We ran DFT-r2SCAN on HfAl2O5 in No. 63 and found that its main component Vzz of the EFG tensor at Al is 1.98 ×10²¹ V/m², its asymmetry parameter of the electric field gradient at Al is 0.29, its Al quadrupolar coupling constant CQ (absolute value) is 7.04 MHz, its highest zero-field quadrupole resonance frequency of the Al nuclei is 2.08 MHz, its main component Vzz of the EFG tensor at Hf is -5.94 ×10²¹ V/m² and its asymmetry parameter of the electric field gradient at Hf is 0.45.
When CoTbSi in No. 129 is calculated with DFT-r2SCAN, the main component Vzz of the EFG tensor at Co is 3.50 ×10²¹ V/m², the asymmetry parameter of the electric field gradient at Co is 0.93, the Co quadrupolar coupling constant CQ (absolute value) is 35.5 MHz, the highest zero-field quadrupole resonance frequency of the Co nuclei is 6.91 MHz, the main component Vzz of the EFG tensor at Si is 0.60 ×10²¹ V/m² and the asymmetry parameter of the electric field gradient at Si is 0.42.